Q: What does PBE+D3(BJ) give for HfNbS4 (space group No. 10)?
A: The enthalpy of formation is -1.39 eV/atom.

Q: What does SevenNet-0 (machine-learned potential) give for LaAl2Pb2 (space group No. 164)?
A: The enthalpy of formation is -0.15 eV/atom.

Task: estimate the GGA-PBEsol result for Cd4MgHg3S4Se4 (space group No. 156).
Answer: enthalpy of formation -0.52 eV/atom

Q: What does DFT-LDA give for Mn3CuAs2 (space group No. 99) (remark: doubtful: it includes the strain energy of another functional's geometry)?
A: The enthalpy of formation is -0.04 eV/atom.

Task: estimate the SevenNet-0 (machine-learned potential) result for ordered Ge0.5Si0.5O2 (space group No. 5).
Answer: enthalpy of formation -2.25 eV/atom

Task: estimate the GGA-PBEsol result for ordered TiGe0.5Si1.5 (space group No. 5).
Answer: enthalpy of formation -0.61 eV/atom

Q: What does PBE+D3(BJ) give for a freestanding sheet of AgSO3F (space group No. 12) (1L)?
A: The enthalpy of formation is -1.15 eV/atom.

Q: What does GGA-PBE give for Ga4AlPN4 (space group Imm2)?
A: The enthalpy of formation is -0.43 eV/atom.

Q: What does GGA-PBEsol give for Al2InGa3N6 (space group No. 157)?
A: The enthalpy of formation is -0.78 eV/atom.

Q: What does MACE-MPA-0 (machine-learned potential) give for alpha-CdIn2Se4?
A: The enthalpy of formation is -0.59 eV/atom.

Q: What does PET-OMat-S (machine-learned potential) give for CdNi2Br6 (space group No. 12) (remark: doubtful: it includes the strain energy of another functional's geometry)?
A: The enthalpy of formation is -0.66 eV/atom.

Task: estimate the r2SCAN+rVV10 result for Y4CaCdSe8 (space group F-43m) (remark: doubtful: it includes the strain energy of another functional's geometry).
Answer: enthalpy of formation -1.97 eV/atom

Task: estimate the GGA-PBE result for Sc3S2N (space group Immm).
Answer: enthalpy of formation -1.81 eV/atom

Q: What does PET-OMAD-S (machine-learned potential) give for a sheet of TiGe3S4Se4?
A: The enthalpy of formation is -0.43 eV/atom.

Task: estimate the r2SCAN+rVV10 result for a freestanding sheet of GeBiSbTe4 (space group No. 160) (1L).
Answer: enthalpy of formation -0.11 eV/atom

Q: What does GGA-PBE give for Ga2AlAs2Sb (space group No. 44)?
A: The enthalpy of formation is -0.28 eV/atom.